[LAK on r2SCAN geometries] amorphous phase of In-Ga-Zn-O with 1:1:4 cation stoichiometry, O atom (neighbours Zn at 1.92 Å (which has 4 O), Zn at 2.01 Å (4 O), In at 2.18 Å (4 O), In at 2.21 Å (6 O); 3.31 Å from the defect) at an O vacancy (charge +1; the missing O was bonded to 2 In and 2 Zn; nearest metals In at 1.7 Å, Zn at 2.0 Å, Zn at 2.3 Å, Ga at 3.0 Å and In at 3.1 Å) (remark: a learned potential made the glass; this form is never the stable one in HSE06): atomic s spin population ρ_s in the PAW sphere = 0.004 electrons, p-orbital spin population in the atom's PAW sphere = 0.049 electrons
[r2SCAN] low-density amorphous InGaZnO4 (4.75 g/cm³), Zn atom (neighbours O at 1.85, 1.88 and 1.89 Å; nearest metal Zn at 2.73 Å; 2.55 Å from the defect) at an O vacancy holding two H (charge +1; as H2; the missing O was bonded to 1 Ga and 2 Zn; nearest metals Ga at 1.8 Å, Zn at 2.6 Å, Zn at 2.8 Å, In at 3.1 Å and Ga at 3.7 Å) (remark: a learned potential made the glass; the structure isn't a minimum in HSE06; this form is never the stable one in HSE06): atomic s spin population ρ_s in the PAW sphere = 0.000 electrons, p-orbital spin population in the atom's PAW sphere = 0.003 electrons, d-projected spin population within the atomic PAW sphere = 0.007 electrons
[r2SCAN] amorphous phase of In-Ga-Zn-O with 1:3:2 cation stoichiometry, H atom (neighbours Ga at 1.64 Å (which has 3 O), Ga at 1.97 Å (3 O); nearest O at 2.78 and 2.81 Å) at an O vacancy holding one H (charge 0; as H on metal; the missing O was bonded to 3 Ga; nearest metals Ga at 1.8 Å, Ga at 1.8 Å, Ga at 2.0 Å, Ga at 3.5 Å and Zn at 3.5 Å) (remark: a learned potential made the glass; it may ionize in a larger cell; this form is never the stable one in HSE06): atomic s spin population ρ_s in the PAW sphere = 0.022 electrons
[HSE06 on r2SCAN geometries] Ga-Zn-O in the amorphous phase (Ga:Zn at. ratio 5:1), O atom (neighbours Ga at 1.89 Å (which has 4 O), Ga at 1.89 Å (3 O), Ga at 1.90 Å (4 O); 3.35 Å from the defect) at an O vacancy holding one H (charge 0; as H on metal; the missing O was bonded to 3 Ga; nearest metals Ga at 1.7 Å, Ga at 1.9 Å, Ga at 2.1 Å, Ga at 3.4 Å and Ga at 3.5 Å) (remark: a learned potential made the glass; it may ionize in a larger cell; this form is never the stable one in HSE06): atomic s spin population ρ_s in the PAW sphere = 0.007 electrons, p-orbital spin population in the atom's PAW sphere = 0.024 electrons
[HSE06 on r2SCAN geometries] In-Zn-O in the amorphous phase (In:Zn at. ratio 1:1), In atom (neighbours O at 2.09, 2.12, 2.19, 2.19 and 2.20 Å; nearest metal Zn at 3.04 Å; 2.13 Å from the defect) at an O vacancy (charge +1; the missing O was bonded to 2 In and 2 Zn; nearest metals Zn at 1.9 Å, In at 2.0 Å, In at 2.1 Å, Zn at 2.3 Å and Zn at 3.1 Å) (remark: a learned potential made the glass; it may ionize in a larger cell; this form is never the stable one in HSE06): atomic s spin population ρ_s in the PAW sphere = 0.017 electrons, p-orbital spin population in the atom's PAW sphere = 0.018 electrons, d-projected spin population within the atomic PAW sphere = 0.010 electrons
[LAK on r2SCAN geometries] amorphous In-Ga-Zn oxide (In:Ga:Zn = 1:4:1), Ga atom (neighbours O at 1.82, 1.83 and 1.89 Å; nearest metal Ga at 2.89 Å; 1.87 Å from the defect) at an O vacancy (charge +1; the missing O was bonded to 3 Ga; nearest metals Ga at 1.7 Å, Ga at 1.9 Å, Ga at 2.6 Å, Zn at 3.4 Å and Ga at 3.4 Å) (remark: a learned potential made the glass; this form is never the stable one in HSE06): atomic s spin population ρ_s in the PAW sphere = 0.029 electrons, p-orbital spin population in the atom's PAW sphere = 0.051 electrons, d-projected spin population within the atomic PAW sphere = 0.014 electrons
[HSE06 on r2SCAN geometries] In-Zn-O in the amorphous phase (In:Zn at. ratio 1:2), O atom (neighbours Zn at 2.05 Å (which has 4 O), In at 2.12 Å (5 O), In at 2.12 Å (6 O), Zn at 2.16 Å (5 O); 2.39 Å from the defect) at an O vacancy holding two H (charge +1; as two H on metals; the missing O was bonded to 2 In and 2 Zn; nearest metals Zn at 1.9 Å, In at 2.1 Å, In at 2.3 Å, Zn at 3.0 Å and Zn at 3.4 Å) (remark: a learned potential made the glass; this form is never the stable one in HSE06): atomic s spin population ρ_s in the PAW sphere = 0.004 electrons, p-orbital spin population in the atom's PAW sphere = 0.091 electrons
[r2SCAN] amorphous In-Ga oxide (In:Ga = 1:2), In atom (neighbours O at 1.99, 2.07, 2.13 and 2.27 Å; nearest metal Ga at 3.00 Å; 2.29 Å from the defect) at an O vacancy (charge +1; the missing O was bonded to 4 In; nearest metals In at 2.2 Å, In at 2.3 Å, In at 2.3 Å, Ga at 3.3 Å and Ga at 3.6 Å) (remark: a learned potential made the glass; it may ionize in a larger cell; this form is never the stable one in HSE06): atomic s spin population ρ_s in the PAW sphere = 0.040 electrons, p-orbital spin population in the atom's PAW sphere = 0.024 electrons, d-projected spin population within the atomic PAW sphere = 0.008 electrons
[HSE06 on r2SCAN geometries] In-Zn-O in the amorphous phase (In:Zn at. ratio 1:3), O atom (neighbours Zn at 1.96 Å (which has 4 O), Zn at 1.97 Å (4 O), Zn at 2.02 Å (5 O), Zn at 2.07 Å (5 O); 2.79 Å from the defect) at interstitial H (charge 0; as H on metal; nearest metals Zn at 1.7 Å, Zn at 1.8 Å, Zn at 2.5 Å, Zn at 2.8 Å and Zn at 2.8 Å) (remark: a learned potential made the glass; the structure isn't a minimum in HSE06; this form is never the stable one in HSE06): atomic s spin population ρ_s in the PAW sphere = 0.002 electrons, p-orbital spin population in the atom's PAW sphere = 0.068 electrons
[r2SCAN] Ga-Zn-O in the amorphous phase (Ga:Zn at. ratio 1:2), Zn atom (neighbours O at 1.88, 1.95, 2.00 and 2.02 Å; nearest metal Ga at 2.56 Å; 3.62 Å from the defect) at an O vacancy holding one H (charge 0; as H on metal; the missing O was bonded to 1 Ga and 2 Zn; nearest metals Zn at 1.4 Å, Zn at 2.0 Å, Ga at 2.6 Å, Ga at 3.2 Å and Zn at 3.5 Å) (remark: a learned potential made the glass; this form is never the stable one in HSE06): atomic s spin population ρ_s in the PAW sphere = -0.002 electrons, p-orbital spin population in the atom's PAW sphere = -0.002 electrons, d-projected spin population within the atomic PAW sphere = 0.001 electrons
[HSE06 on r2SCAN geometries] amorphous In-Ga-Zn oxide (In:Ga:Zn = 1:3:6), O atom (neighbours Ga at 1.86 Å (which has 4 O), Zn at 2.03 Å (4 O), Zn at 2.06 Å (4 O), Zn at 2.12 Å (4 O); 2.32 Å from the defect) at interstitial H (charge 0; as H on metal; nearest metals Zn at 1.8 Å, Zn at 1.8 Å, Zn at 2.1 Å, Zn at 2.4 Å and Ga at 3.0 Å) (remark: a learned potential made the glass; the structure isn't a minimum in HSE06; this form is never the stable one in HSE06): atomic s spin population ρ_s in the PAW sphere = 0.005 electrons, p-orbital spin population in the atom's PAW sphere = 0.097 electrons
[r2SCAN] amorphous phase of In-Ga-Zn-O with 3:2:1 cation stoichiometry, Ga atom (neighbours O at 1.79, 1.83 and 1.87 Å; nearest metal Ga at 2.73 Å; 1.84 Å from the defect) with the most spin in its sphere at an O vacancy (charge +1; the missing O was bonded to 2 In and 2 Ga; nearest metals Ga at 1.8 Å, Ga at 1.9 Å, In at 2.2 Å, In at 2.4 Å and Ga at 3.5 Å) (remark: a learned potential made the glass; this form is never the stable one in HSE06): atomic s spin population ρ_s in the PAW sphere = 0.040 electrons, p-orbital spin population in the atom's PAW sphere = 0.078 electrons, d-projected spin population within the atomic PAW sphere = 0.020 electrons
[HSE06 on r2SCAN geometries] amorphous phase of In-Ga-Zn-O with 3:1:1 cation stoichiometry, O atom (neighbours In at 2.07 Å (which has 3 O), Zn at 2.09 Å (4 O), In at 2.12 Å (5 O), In at 2.23 Å (6 O); 3.03 Å from the defect) at an O vacancy (charge +1; the missing O was bonded to 2 In and 1 Zn; nearest metals In at 1.5 Å, In at 2.5 Å, Zn at 2.7 Å, Ga at 3.2 Å and In at 3.5 Å) (remark: a learned potential made the glass; this form is never the stable one in HSE06): atomic s spin population ρ_s in the PAW sphere = 0.007 electrons, p-orbital spin population in the atom's PAW sphere = 0.073 electrons
[HSE06 on r2SCAN geometries] amorphous phase of In-Ga-Zn-O with 3:1:2 cation stoichiometry, In atom (neighbours O at 2.04, 2.08, 2.19 and 2.20 Å; nearest metal Zn at 3.01 Å; 1.9 Å from the defect) with the most spin in its sphere at an O vacancy (charge +1; the missing O was bonded to 4 In; nearest metals In at 1.9 Å, In at 2.2 Å, In at 2.3 Å, In at 2.4 Å and Ga at 3.4 Å) (remark: a learned potential made the glass; it may ionize in a larger cell): atomic s spin population ρ_s in the PAW sphere = 0.102 electrons, p-orbital spin population in the atom's PAW sphere = 0.070 electrons, d-projected spin population within the atomic PAW sphere = 0.010 electrons
[r2SCAN] Ga-Zn-O in the amorphous phase (Ga:Zn at. ratio 1:1), Ga atom (neighbours O at 1.87, 1.88, 1.98 and 2.04 Å; nearest metal Ga at 2.80 Å; 1.64 Å from the defect) at an O vacancy (charge +1; the missing O was bonded to 1 Ga and 2 Zn; nearest metals Ga at 1.6 Å, Zn at 1.9 Å, Zn at 1.9 Å, Zn at 3.4 Å and Zn at 3.5 Å) (remark: a learned potential made the glass; this form is never the stable one in HSE06): atomic s spin population ρ_s in the PAW sphere = 0.034 electrons, p-orbital spin population in the atom's PAW sphere = 0.033 electrons, d-projected spin population within the atomic PAW sphere = 0.010 electrons
[r2SCAN] amorphous In-Ga-Zn oxide (In:Ga:Zn = 1:2:1), Zn atom (neighbours O at 1.94, 1.97, 2.01 and 2.05 Å; nearest metal In at 2.96 Å; 4.77 Å from the defect) at an O vacancy (charge +1; the missing O was bonded to 1 In, 1 Ga and 1 Zn; nearest metals Ga at 2.0 Å, Zn at 2.0 Å, In at 2.9 Å, Ga at 3.1 Å and Ga at 3.2 Å) (remark: a learned potential made the glass; this form is never the stable one in HSE06): atomic s spin population ρ_s in the PAW sphere = 0.003 electrons, p-orbital spin population in the atom's PAW sphere = 0.003 electrons, d-projected spin population within the atomic PAW sphere = 0.001 electrons
[LAK on r2SCAN geometries] amorphous phase of In-Ga-Zn-O with 4:2:3 cation stoichiometry, In atom (neighbours O at 2.08, 2.11, 2.12, 2.19 and 2.19 Å; nearest metal Ga at 2.97 Å; 2.96 Å from the defect) at an O vacancy (charge +1; the missing O was bonded to 1 In and 2 Ga; nearest metals Ga at 1.8 Å, In at 1.9 Å, Ga at 2.9 Å, In at 3.0 Å and Zn at 3.3 Å) (remark: a learned potential made the glass; this form is never the stable one in HSE06): atomic s spin population ρ_s in the PAW sphere = -0.002 electrons, p-orbital spin population in the atom's PAW sphere = -0.003 electrons, d-projected spin population within the atomic PAW sphere = -0.001 electrons
[r2SCAN] amorphous phase of In-Ga-Zn-O with 2:1:2 cation stoichiometry, In atom (neighbours O at 2.04, 2.14, 2.14, 2.27 and 2.29 Å; nearest metal In at 3.28 Å; 2.6 Å from the defect) at an O vacancy (charge +1; the missing O was bonded to 2 In, 1 Ga and 1 Zn; nearest metals Zn at 1.9 Å, In at 2.2 Å, Ga at 2.4 Å, In at 2.6 Å and Zn at 3.1 Å) (remark: a learned potential made the glass; it may ionize in a larger cell; this form is never the stable one in HSE06): atomic s spin population ρ_s in the PAW sphere = 0.008 electrons, p-orbital spin population in the atom's PAW sphere = 0.003 electrons, d-projected spin population within the atomic PAW sphere = 0.001 electrons
[HSE06 on r2SCAN geometries] In-Zn-O in the amorphous phase (In:Zn at. ratio 2:1), In atom (neighbours O at 2.07, 2.18, 2.18, 2.20 and 2.57 Å; H at 1.92 Å; nearest metal In at 3.20 Å; 1.92 Å from the defect) at an O vacancy holding two H (charge +1; as two H on metals; the missing O was bonded to 2 In and 2 Zn; nearest metals Zn at 2.1 Å, In at 2.3 Å, In at 2.5 Å, In at 3.0 Å and Zn at 3.3 Å) (remark: a learned potential made the glass; the structure isn't a minimum in HSE06; this form is never the stable one in HSE06): atomic s spin population ρ_s in the PAW sphere = -0.005 electrons, p-orbital spin population in the atom's PAW sphere = 0.003 electrons, d-projected spin population within the atomic PAW sphere = 0.010 electrons
[r2SCAN] non-crystalline Ga2O3, O atom (neighbours Ga at 1.84 Å (which has 5 O), Ga at 1.87 Å (5 O), Ga at 1.90 Å (3 O); 3.86 Å from the defect) at an O vacancy holding one H (charge 0; as H on metal; the missing O was bonded to 3 Ga; nearest metals Ga at 1.8 Å, Ga at 2.0 Å, Ga at 2.2 Å, Ga at 3.2 Å and Ga at 3.3 Å) (remark: a learned potential made the glass; this form is never the stable one in HSE06): atomic s spin population ρ_s in the PAW sphere = 0.006 electrons, p-orbital spin population in the atom's PAW sphere = 0.040 electrons
[HSE06 on r2SCAN geometries] amorphous phase of In-Ga-Zn-O with 5:1:6 cation stoichiometry, In atom (neighbours O at 2.09, 2.14, 2.19, 2.22, 2.23 and 2.25 Å; nearest metal Zn at 3.00 Å; 5.55 Å from the defect) at an O vacancy (charge +1; the missing O was bonded to 2 In and 2 Zn; nearest metals Zn at 2.0 Å, In at 2.0 Å, In at 2.1 Å, Zn at 2.2 Å and Zn at 3.1 Å) (remark: a learned potential made the glass; it may ionize in a larger cell; this form is never the stable one in HSE06): atomic s spin population ρ_s in the PAW sphere = 0.002 electrons, p-orbital spin population in the atom's PAW sphere = 0.001 electrons, d-projected spin population within the atomic PAW sphere = 0.000 electrons
[HSE06 on r2SCAN geometries] Ga-Zn-O in the amorphous phase (Ga:Zn at. ratio 1:5), Ga atom (neighbours O at 1.83, 1.86, 1.87 and 1.97 Å; nearest metal Zn at 2.99 Å; 4.58 Å from the defect) at an O vacancy (charge +1; the missing O was bonded to 1 Ga and 2 Zn; nearest metals Ga at 1.8 Å, Zn at 1.8 Å, Zn at 1.8 Å, Zn at 3.1 Å and Zn at 3.4 Å) (remark: a learned potential made the glass; this form is never the stable one in HSE06): atomic s spin population ρ_s in the PAW sphere = 0.005 electrons, p-orbital spin population in the atom's PAW sphere = 0.006 electrons, d-projected spin population within the atomic PAW sphere = 0.001 electrons
[HSE06 on r2SCAN geometries] In-Zn-O in the amorphous phase (In:Zn at. ratio 1:5), O atom (neighbours Zn at 1.96 Å (which has 4 O), Zn at 2.04 Å (4 O), Zn at 2.06 Å (4 O), In at 2.11 Å (4 O); 3.11 Å from the defect) at an O vacancy (charge +1; the missing O was bonded to 2 In and 2 Zn; nearest metals Zn at 2.0 Å, In at 2.3 Å, Zn at 2.5 Å, In at 2.9 Å and Zn at 3.3 Å) (remark: a learned potential made the glass; it may ionize in a larger cell; this form is never the stable one in HSE06): atomic s spin population ρ_s in the PAW sphere = 0.008 electrons, p-orbital spin population in the atom's PAW sphere = 0.050 electrons
[r2SCAN] In-Ga-O in the amorphous phase (In:Ga at. ratio 1:5), Ga atom (neighbours O at 1.84, 1.90, 1.91 and 2.18 Å; nearest metal Ga at 2.69 Å; 1.83 Å from the defect) with the most spin in its sphere at an O vacancy (charge +1; the missing O was bonded to 3 Ga; nearest metals Ga at 1.2 Å, Ga at 1.8 Å, Ga at 3.3 Å, Ga at 3.6 Å and Ga at 3.6 Å) (remark: a learned potential made the glass; this form is never the stable one in HSE06): atomic s spin population ρ_s in the PAW sphere = 0.083 electrons, p-orbital spin population in the atom's PAW sphere = 0.067 electrons, d-projected spin population within the atomic PAW sphere = 0.009 electrons